| formula | system | functional | remark | result |
|---|---|---|---|---|
| H_i in a-Ga-Zn-O (Ga:Zn = 1:5) | S5 (150-atom structural model) | HSE06 (relaxed in HSE06) + transition-state theory with r2SCAN prefactors | a learned potential made the glass; the activation energy is too high, to judge by measurements | activation energy for defect diffusion (charge +1, 100–400 °C) 1.34 eV; log10 of the diffusion pre-exponential factor D0 in cm²/s, charge state +1, 100 to 400 °C 0.0 |
| V_O in amorphous In-Ga-O (In:Ga = 2:1 at. ratio) | S3 (180-atom structural model) | HSE06 (relaxed in HSE06) + transition-state theory with r2SCAN prefactors | a learned potential made the glass; not checked against measurements | activation energy for defect diffusion (charge +2, 100–400 °C) 1.29 eV; log10 of the diffusion pre-exponential factor D0 in cm²/s, charge state +2, 100 to 400 °C -0.2 |
| H_i in a-In-Zn-O (In:Zn = 5:1) | S3 (174-atom structural model) | HISS + transition-state theory with r2SCAN prefactors | a learned potential made the glass; the activation energy is too high, to judge by measurements; corrected for the glass's own relaxation | activation energy for defect diffusion (charge +1, 100–400 °C) 1.14 eV; log10 of the diffusion pre-exponential factor D0 in cm²/s, charge state +1, 100 to 400 °C -1.3 |
| H interstitial in amorphous In-Ga-Zn-O (In:Ga:Zn = 2:3:1) | S6 (174-atom structural model) | DD-PBE0 + transition-state theory with r2SCAN prefactors | a learned potential made the glass; the activation energy is too high, to judge by measurements | activation energy for defect diffusion (charge +1, 100–400 °C) 1.34 eV; log10 of the diffusion pre-exponential factor D0 in cm²/s, charge state +1, 100 to 400 °C -2.3 |
| interstitial H in amorphous In-Ga oxide (In:Ga = 1:5) | 180-atom sample no. 5 | r2SCAN + transition-state theory | a learned potential made the glass; the activation energy is too high, to judge by measurements | activation energy for defect diffusion (charge +1, 100–400 °C) 1.06 eV; log10 of the diffusion pre-exponential factor D0 in cm²/s, charge state +1, 100 to 400 °C -2.4 |
| H interstitial in amorphous In-Ga-Zn-O (In:Ga:Zn = 4:1:1) | average of all samples | r2SCAN + transition-state theory | a learned potential made the glass; the activation energy is too high, to judge by measurements | activation energy for defect diffusion (charge +1, 100–400 °C) 1.27 eV |
| H interstitial in amorphous In-Ga-Zn-O (In:Ga:Zn = 1:4:1) | S1 (174-atom structural model) | r2SCAN + transition-state theory | a learned potential made the glass; the activation energy is too high, to judge by measurements | activation energy for defect diffusion (charge +1, 100–400 °C) 1.19 eV; log10 of the diffusion pre-exponential factor D0 in cm²/s, charge state +1, 100 to 400 °C -2.1 |
| H interstitial in amorphous In-Ga-Zn-O (In:Ga:Zn = 2:2:1) | S1 (168-atom structural model) | HSE06 (relaxed in HSE06) + transition-state theory with r2SCAN prefactors | a learned potential made the glass; the activation energy is too high, to judge by measurements | activation energy for defect diffusion (charge +1, 100–400 °C) 1.25 eV; log10 of the diffusion pre-exponential factor D0 in cm²/s, charge state +1, 100 to 400 °C -1.0 |
| H interstitial in amorphous In-Ga-Zn-O (In:Ga:Zn = 1:1:4) | S4 (156-atom structural model) | HSE06 + transition-state theory with r2SCAN prefactors | a learned potential made the glass; the activation energy is too high, to judge by measurements | activation energy for defect diffusion (charge +1, 100–400 °C) 1.02 eV; log10 of the diffusion pre-exponential factor D0 in cm²/s, charge state +1, 100 to 400 °C -1.5 |
| H_i in a-In-Zn-O (In:Zn = 1:3) | S5 (153-atom structural model) | r2SCAN + transition-state theory | a learned potential made the glass; the activation energy is too high, to judge by measurements | activation energy for defect diffusion (charge +1, 100–400 °C) 1.29 eV; log10 of the diffusion pre-exponential factor D0 in cm²/s, charge state +1, 100 to 400 °C -2.0 |
| V_O in a-InGaZnO4 (cooling rate 3 K/ps) | S4 (168-atom structural model) | HSE06 (relaxed in HSE06) + transition-state theory with r2SCAN prefactors | a learned potential made the glass; not checked against measurements | activation energy for defect diffusion (charge +2, 100–400 °C) 2.19 eV; log10 of the diffusion pre-exponential factor D0 in cm²/s, charge state +2, 100 to 400 °C 0.3 |
| V_O in amorphous In-Zn-O (In:Zn = 2:1 at. ratio) | average of all samples | HSE06 (relaxed in HSE06) + transition-state theory with r2SCAN prefactors | a learned potential made the glass; not checked against measurements | activation energy for defect diffusion (charge +2, 100–400 °C) 1.13 eV |
| oxygen vacancy in amorphous indium–gallium–zinc oxide (In:Ga:Zn atomic ratio 1:3:6) | S4 (154-atom structural model) | HISS + transition-state theory with r2SCAN prefactors | a learned potential made the glass; not checked against measurements; corrected for the glass's own relaxation | activation energy for defect diffusion (charge +2, 100–400 °C) 1.46 eV; log10 of the diffusion pre-exponential factor D0 in cm²/s, charge state +2, 100 to 400 °C -0.3 |
| H interstitial in amorphous In-Ga-Zn-O (In:Ga:Zn = 1:1:2) | S3 (162-atom structural model) | DD-PBE0 + transition-state theory with r2SCAN prefactors | a learned potential made the glass; the activation energy is too high, to judge by measurements | activation energy for defect diffusion (charge +1, 100–400 °C) 1.05 eV; log10 of the diffusion pre-exponential factor D0 in cm²/s, charge state +1, 100 to 400 °C -1.5 |
| H_i in a-Ga-Zn-O (Ga:Zn = 2:1) | average of all samples | r2SCAN + transition-state theory | a learned potential made the glass; the activation energy is too high, to judge by measurements | activation energy for defect diffusion (charge +1, 100–400 °C) 1.19 eV |
| V_O in amorphous In-Zn-O (In:Zn = 1:2 at. ratio) | average of all samples | HISS + transition-state theory with r2SCAN prefactors | a learned potential made the glass; not checked against measurements | activation energy for defect diffusion (charge +2, 100–400 °C) 1.32 eV |
| interstitial H in amorphous Ga2O3 | 180-atom sample no. 3 | DD-PBE0 + transition-state theory with r2SCAN prefactors | a learned potential made the glass; the activation energy is too high, to judge by measurements | activation energy for defect diffusion (charge +1, 100–400 °C) 1.27 eV; log10 of the diffusion pre-exponential factor D0 in cm²/s, charge state +1, 100 to 400 °C -1.4 |
| oxygen vacancy in amorphous indium–gallium–zinc oxide (In:Ga:Zn atomic ratio 10:1:1) | S6 (177-atom structural model) | HSE06 + transition-state theory with r2SCAN prefactors | a learned potential made the glass; not checked against measurements; corrected for the glass's own relaxation | activation energy for defect diffusion (charge +2, 100–400 °C) 1.05 eV; log10 of the diffusion pre-exponential factor D0 in cm²/s, charge state +2, 100 to 400 °C -0.6 |
| H_i in a-Ga-Zn-O (Ga:Zn = 1:2) | S6 (156-atom structural model) | HSE06 (relaxed in HSE06) + transition-state theory with r2SCAN prefactors | a learned potential made the glass; the activation energy is too high, to judge by measurements; a lower path may be missing | activation energy for defect diffusion (charge +1, 100–400 °C) 1.24 eV; log10 of the diffusion pre-exponential factor D0 in cm²/s, charge state +1, 100 to 400 °C -0.5 |
| oxygen vacancy in amorphous indium–gallium–zinc oxide (In:Ga:Zn atomic ratio 3:2:1) | average of all samples | HSE06 (relaxed in HSE06) + transition-state theory with r2SCAN prefactors | a learned potential made the glass; not checked against measurements | activation energy for defect diffusion (charge +2, 100–400 °C) 1.36 eV |
| H_i in a-In-Ga-O (In:Ga = 1:1) | average of all samples | HSE06 (relaxed in HSE06) + transition-state theory with r2SCAN prefactors | a learned potential made the glass; the activation energy is too high, to judge by measurements | activation energy for defect diffusion (charge +1, 100–400 °C) 1.43 eV |
| oxygen vacancy in amorphous indium–gallium–zinc oxide (In:Ga:Zn atomic ratio 3:1:2) | S4 (168-atom structural model) | HSE06 (relaxed in HSE06) + transition-state theory with r2SCAN prefactors | a learned potential made the glass; not checked against measurements; corrected for the glass's own relaxation | activation energy for defect diffusion (charge +2, 100–400 °C) 1.75 eV; log10 of the diffusion pre-exponential factor D0 in cm²/s, charge state +2, 100 to 400 °C -0.4 |
| V_O in amorphous In-Zn-O (In:Zn = 1:1 at. ratio) | S6 (162-atom structural model) | HSE06 + transition-state theory with r2SCAN prefactors | a learned potential made the glass; not checked against measurements | activation energy for defect diffusion (charge +2, 100–400 °C) 1.19 eV; log10 of the diffusion pre-exponential factor D0 in cm²/s, charge state +2, 100 to 400 °C -2.6 |
| oxygen vacancy in amorphous indium–gallium–zinc oxide (In:Ga:Zn atomic ratio 2:1:2) | average of all samples | r2SCAN + transition-state theory | a learned potential made the glass; not checked against measurements | activation energy for defect diffusion (charge +2, 100–400 °C) 1.38 eV |